{"formula": "selenium(IV) oxide", "sg": "Pmc2_1, #26", "case": "substitutional Al on the Se site (site 2 of 2), 1 of 8 replaced", "xc": "r²SCAN+D3(BJ)", "M_tot per cell [Bohr magnetons]": 1, "largest local spin magnetic moment μ_spin [Bohr magnetons]": 0.492}
{"formula": "La2YScO6", "sg": "R3, #146", "case": "substitutional Ba on the La site (site 2 of 2), 1 of 6 replaced", "xc": "optPBE-vdW", "M_tot per cell [Bohr magnetons]": 0.992, "largest local spin magnetic moment μ_spin [Bohr magnetons]": 0.150}
{"formula": "chalcopyrite CuInS2", "sg": "I-42d", "case": "Ir substituting for Cu, 1 in 8", "xc": "r²SCAN+D3(BJ)", "remark": "doubtful", "M_tot per cell [Bohr magnetons]": 2.074, "largest local spin magnetic moment μ_spin [Bohr magnetons]": 0.981}
{"formula": "In3GaSe2S2", "sg": "P3m1", "case": "Sn substituting for In (site 4 of 6), 1 in 18", "xc": "HSE06+D3(BJ)", "remark": "doubtful", "M_tot per cell [Bohr magnetons]": 1}
{"formula": "zinc metagermanate", "sg": "Pnma, #62", "case": "substitutional Mg on the Ge site, 1 of 8 replaced", "xc": "GGA-PBEsol", "M_tot per cell [Bohr magnetons]": 1.968, "largest local spin magnetic moment μ_spin [Bohr magnetons]": 0.146}
{"formula": "Cu2ZnGeTe4", "sg": "I-4", "case": "Ni substituting for Zn, 1 in 4", "xc": "MS-PBEl", "remark": "doubtful: the moment doesn't fit the electron count, so bands are partly filled on this k-mesh", "M_tot per cell [Bohr magnetons]": 0.594, "largest local spin magnetic moment μ_spin [Bohr magnetons]": 0.299}
{"formula": "InAl7As8", "sg": "Pmm2, #25", "case": "neutral As vacancy (site 5 of 6), 32-atom simulation cell", "xc": "LDA", "remark": "doubtful: the moment doesn't fit the electron count, so bands are partly filled on this k-mesh", "M_tot per cell [Bohr magnetons]": 0.773, "largest local spin magnetic moment μ_spin [Bohr magnetons]": 0.052}
{"formula": "WMoS2Se2", "sg": "P3m1", "case": "Sb substituting for Se (next to 3 W), 12.5% Sb", "xc": "TASK", "remark": "doubtful: the moment doesn't fit the electron count, so bands are partly filled on this k-mesh", "M_tot per cell [Bohr magnetons]": 0.875, "largest local spin magnetic moment μ_spin [Bohr magnetons]": 0.112}
{"formula": "Sr2As", "sg": "I4/mmm, #139", "case": "neutral interstitial As, 30-atom simulation cell", "xc": "LDA", "remark": "doubtful", "M_tot per cell [Bohr magnetons]": 0.013, "largest local spin magnetic moment μ_spin [Bohr magnetons]": 0.001}
{"formula": "wurtzite InAs", "sg": "P63mc", "case": "Cr substituting for In, 1 in 18", "xc": "GGA-PBEsol", "remark": "doubtful: the moment doesn't fit the electron count, so bands are partly filled on this k-mesh", "M_tot per cell [Bohr magnetons]": 2.75, "largest local spin magnetic moment μ_spin [Bohr magnetons]": 2.725}
{"formula": "cubic zinc dioxide", "case": "substitutional Sc on the Zn site, 1 of 16 replaced", "xc": "GGA-PBEsol", "M_tot per cell [Bohr magnetons]": 1, "largest local spin magnetic moment μ_spin [Bohr magnetons]": 0.103}
{"formula": "Ag2InGaSe2Te2", "sg": "C2, #5", "case": "substitutional Bi on the Se site, 1 of 8 replaced", "xc": "r²SCAN+rVV10", "M_tot per cell [Bohr magnetons]": 1, "largest local spin magnetic moment μ_spin [Bohr magnetons]": 0.254}
{"formula": "Ba6Os2N6O", "sg": "R-3, #148", "case": "neutral Os vacancy, 30-atom simulation cell", "xc": "HSE", "M_tot per cell [Bohr magnetons]": 2, "largest local spin magnetic moment μ_spin [Bohr magnetons]": 0.530}
{"formula": "ZnS", "sg": "P3m1", "case": "C substituting for S (site 8 of 8), 1 in 24", "xc": "r²SCAN+D3(BJ)", "remark": "doubtful: the moment doesn't fit the electron count, so bands are partly filled on this k-mesh", "M_tot per cell [Bohr magnetons]": 1.75, "largest local spin magnetic moment μ_spin [Bohr magnetons]": 0.728}
{"formula": "CrGaAl2", "sg": "I4/mmm", "case": "Ti substituting for Cr, 1 in 8", "xc": "SOGGA11", "remark": "doubtful", "M_tot per cell [Bohr magnetons]": 1.363}
{"formula": "Ga2Al4As5Sb", "sg": "R3", "case": "Ge substituting for Al (next to 4 As), 1 in 16", "xc": "GGA-PBEsol", "remark": "doubtful", "M_tot per cell [Bohr magnetons]": 0.209, "largest local spin magnetic moment μ_spin [Bohr magnetons]": 0.024}
{"formula": "In4P3Sb", "sg": "P1, #1", "case": "substitutional Sn on the Sb site, 1 of 4 replaced", "xc": "LDA", "remark": "doubtful", "M_tot per cell [Bohr magnetons]": 0.293, "largest local spin magnetic moment μ_spin [Bohr magnetons]": 0.040}
{"formula": "Ra2TlTaO6", "sg": "Fm-3m, #225", "case": "substitutional Zn on the Tl site, 1 of 4 replaced", "xc": "GGA-PBEsol", "M_tot per cell [Bohr magnetons]": 0.995, "largest local spin magnetic moment μ_spin [Bohr magnetons]": 0.088}
{"formula": "TiCr3C2Si2", "sg": "P3m1", "case": "Cl substituting for C (next to 3 Cr and 3 Ti), 1 in 8", "xc": "GGA-PBEsol", "remark": "doubtful", "M_tot per cell [Bohr magnetons]": 2.566}
{"formula": "layered antiperovskite Na4OI2", "case": "substitutional Se on the I site, 1 of 10 replaced", "xc": "r²SCAN+D3(BJ)", "M_tot per cell [Bohr magnetons]": 1, "largest local spin magnetic moment μ_spin [Bohr magnetons]": 0.215}
{"formula": "Ga2AlN3", "sg": "P-4m2", "case": "neutral Ga vacancy (site 1 of 3), 48-atom cell", "xc": "r²SCAN+D3(BJ)", "remark": "doubtful: the cell, or its vacuum, may be too small for this result", "M_tot per cell [Bohr magnetons]": 1, "largest local spin magnetic moment μ_spin [Bohr magnetons]": 0.397}
{"formula": "alpha-cristobalite silicon dioxide", "case": "substitutional H on the O site, 1 of 32 replaced", "xc": "GGA-PBEsol", "M_tot per cell [Bohr magnetons]": 1, "largest local spin magnetic moment μ_spin [Bohr magnetons]": 0.133}
{"formula": "MgCdS2", "sg": "P3m1, #156", "case": "substitutional Mn on the Cd site (site 2 of 3), 1 of 9 replaced", "xc": "r²SCAN", "M_tot per cell [Bohr magnetons]": 5, "largest local spin magnetic moment μ_spin [Bohr magnetons]": 4.365}
{"formula": "Ti3Ni4Si4", "sg": "C2/m, #12", "case": "substitutional Mn on the Ti site (6-fold site), 1 of 9 replaced", "xc": "r²SCAN", "remark": "doubtful: the moment doesn't fit the electron count, so bands are partly filled on this k-mesh", "M_tot per cell [Bohr magnetons]": 3.352, "largest local spin magnetic moment μ_spin [Bohr magnetons]": 3.710}